Calculated properties

compound, symmetry, case, functional, remark, result
HfSiO4 (hafnium(IV) silicate), "I4_1/amd, tetragonal", "titanium substitutional on hafnium, charge +1, spin 1/2, about C1 symmetry, nucleus: Si with 4 O at 1.61 to 1.67 Å, 1.67 Å from the atom with the most spin", HSE06, the isotropic part lacks core polarization, isotropic HFCC of ²⁹Si 24.3 MHz; silicon-29 dipolar hyperfine coupling constant (A∥ − A_iso)/2 -0.83 MHz
non-crystalline In-Zn oxide of metal composition In:Zn = 5:1, -, "O atom (neighbours In at 2.06 Å (which has 5 O), In at 2.10 Å (5 O), In at 2.18 Å (5 O)), sample 2, generated by quenching, no defect introduced, smeared by 1 eV, energy axis anchored to the peak position measured for ZnO", r2SCAN with a full core hole, such values missed their lab check; a learned potential made the glass, oxygen K-edge XAS onset (0.25 Mb cross-section threshold) 530.96 eV; intensity-weighted mean energy of the O K-edge absorption (528–548 eV) 538.64 eV; photon energy of the 1st of 4 absorption maxima at the oxygen K edge 532.4 eV; O K-edge absorption peak energy (2nd of 4 peaks) 538.6 eV; O K-edge XAS peak energy E_peak (3rd of 4) 542.7 eV; O K-edge XAS peak position (4th of 4 peaks) 546.9 eV
MgO (magnesium monoxide), "Fm-3m, cubic", "platinum substitutional on magnesium, total magnetic moment 2 μB for q = 0 and 1 μB for q = -1", HISS, such values missed their lab check, "relaxation energy in charge state 0, from the equilibrium geometry of charge state -1 1.57 eV; Huang–Rhys factor on the q = 0 potential energy surface, starting from the q = -1 structure 27; effective vibrational energy ħΩ of the charge 0 state along the 0/-1 configuration coordinate 51 meV; relaxation energy in charge state -1, from the equilibrium geometry of charge state 0 1.60 eV; Huang–Rhys factor on the q = -1 potential energy surface, starting from the q = 0 structure 27; effective vibrational energy ħΩ of the charge -1 state along the 0/-1 configuration coordinate 52 meV"
outward N diffusion at Cu(110), -, "1.8 N atoms/nm², from the lowest-energy site at a depth of 2.15–4.3 Å to the lowest-energy site within 2.15 Å below the surface", RPBE on rescaled rev-vdW-DF2 geometries, "the same calculation in rev-vdW-DF2 missed its lab check; a whole plane shifted sideways, so it may depend on the slab's size", overall activation energy (no ZPE) 0.68 eV
reaction SiH3N(CH3)2* → N(CH3)2* + SiH3* on Si-terminated MnP-type RhSi(011) (axes b < a < c) precovered with 3.8 N(CH3)2 per nm², -, periodic surface cell of 1.58 square nanometres, harmonic transition-state theory on rev-vdW-DF2, "this method missed its lab check on clean surfaces' barriers; the layer rearranges into a higher form than its reference, and a lower one may exist; any barrier to entering the layer is left out; only an estimate, as no saddle converged; may be too fast, as any rise to the separated fragments isn't counted", "log10 γ (reaction probability per gas-phase collision with the surface, no blocking by the layer, 300 °C) -5.7"
isolated Mg adatom on Ag(111), -, -, r2SCAN+rVV10, this method missed its lab check on metal adatoms, atomic adsorption energy with respect to the isolated atom (negative means binding) -1.534 eV
formation of Co(CH3C(O)CHC(CH2)O)(acac)2* + OH* from Co(acac)3* + O* over Co(0001), -, acac: acetylacetonate, RPBE//rev-vdW-DF2, this method puts whole depositions too far uphill, "reaction energy relative to isolated adsorbed species, without coadsorbate interactions 0.14 eV"
"InGaZnO4 (amorphous, quench rate = 3 K/ps)", -, "O atom (bonded to 1 In, 1 Ga and 2 Zn; 3.27 Å from the defect) at an O vacancy (charge 0; the missing O was bonded to 2 In and 1 Ga; nearest metals In at 1.4 Å, In at 2.3 Å, Ga at 2.4 Å, In at 3.1 Å and Zn at 3.2 Å)", LAK on r2SCAN geometries, such values missed their lab check; a learned potential made the glass, ¹⁷O quadrupolar coupling constant C_Q 2.93 MHz
vapor-phase conversion of NbF5 and In(CH3)3 into Nb(CH3)F4 and In(CH3)2F by exchange of ligands, -, -, PW6B95-D3(BJ)//ωB97X-D3(BJ), not checked against measurements, enthalpy change at 298 K from the separated reactants to the singlet activated complex of step 2 of 2 -54.5 kJ mol⁻¹
W (wolfram), "Im-3m, cubic", "randomly placed Mg atoms on W sites, c = 6.0/100 per lattice site", PBEsol, -, density ρ 18.6 g/cm^3; volumetric strain with respect to the ideal crystal with an equal number of sites (error bar of at least 0.5 percentage points) 0.2 %
the reaction CH3CH(CH3)OH* → CH3C(CH3)OH* + H* on Ru(0001) precovered with 1.3 cod per nm², -, "1.59 nm² cell, cod: 1,5-cyclooctadiene", rev-vdW-DF2, -, r(C···H) of the scissile bond in the transition structure 1.47 Å; magnitude of the imaginary frequency at the transition state in the rigid-slab approximation 825 cm^-1; net Bader charge of the adsorbate at the transition state -0.15 e; ZPVE correction to the forward barrier height -0.17 eV
sublimation 1/2 Ga2(C7H10F6NO2)2(Me)4(s) → GaC9F6H16NO2(g) (C7H10F6NO2 has SMILES COCCNCC([O-])(C(F)(F)F)C(F)(F)F), -, "molecular crystal, sp. gr. P21/c, Z(primitive) = 2, assumed isotypic with the In analogue", PBE0-D4//rev-vdW-DF2, "the same calculation in rev-vdW-DF2 missed its lab check on differences between like compounds; the molecule's bonds changed as the crystal relaxed, so its structure may be wrong; the molecule's bonding changes as it leaves the crystal", ΔH_subl at T = 298 K 92.1 kJ mol⁻¹